At the PET-MAD-S 1.6 (machine-learned potential) level, Rb3SiH7 (space group P4/mbm) (remark: without LO-TO splitting) shows a highest phonon wavenumber at q = 0 (without LO–TO splitting) of 1817 cm⁻¹.